First-principles data

We ran GGA-PBEsol on Ta₂TiSb (space group Ama2) (remark: doubtful: the average over energy may be far from the value at the Fermi level itself, and can even change the other way) and found that its density of states within about 0.2 eV of the Fermi level is 1.054 states/eV per atom.
When Ba₃AsCl₃ (space group Pm3̄m) is calculated with r²SCAN, the density is 3.664 g/cm³, the mean distance to the nearest neighbour is 3.227 Å, the lattice constant a is 6.454 Å and the mean distance from the Ba site to its 6 nearest neighbours is 3.227 Å.
When AlCd₂CuSe₄ (space group I4̄2m) (at the lattice parameters of CuZn₂AlSe₄) is calculated with r²SCAN, the mean distance to the nearest neighbour is 2.385 Å and the mean distance from the Cd site to its 4 nearest neighbours is 2.538 Å.
We ran HSE on Ni₂LaPO (space group Cmcm) and found that its formation energy is -1.52 eV per atom.
When Tl₄Hg₃CdCl₄ (space group I4̄2m) is calculated with r²SCAN, the density is 7.765 g/cm³, the mean distance to the nearest neighbour is 3.032 Å, the lattice constant a is 6.191 Å, the lattice constant c is 18.68 Å, the mean distance from Hg to its 4 nearest neighbours is 3.095 Å and the mean distance from Cd to its 4 nearest neighbours is 3.095 Å.
When MgCd2ZnTe4 (space group R3m) is calculated with BEEF-vdW, the hole mass (harmonic mean over directions) is 0.203 m_e.
We ran HISS on In₄Ga₂P₃Bi₃ (space group Pmm2) and found that its volume is 28.8 Å³ per atom.
We ran r2SCAN+D3(BJ)+SOC on Mo₃Nb₂Ti (space group Cmmm) and found that its density of states within about 0.2 eV of the Fermi level is 0.851 states/eV per atom.